DFT results

formula & symmetry & method & net moment [μB per atom] \\
\hline
CuSbS & Pnma & HSE06 & 0.0 \\